Simulation summary

At the r2SCAN+rVV10 level, the reaction Si3H8(g) + H* → Si2H5* + SiH4(g) (exchange with a surface group; the molecule's Si atom gives one of its own H atoms to the leaving group, and takes the surface's) at a surface Ge atom next to Si on H-terminated Si(001)-(2×1) (A = 2.36 nm² per surface cell) shows a length of the new Si-Ge bond in the product of 2.39 Å and a length of the new Si-H bond in the product of 1.49 Å.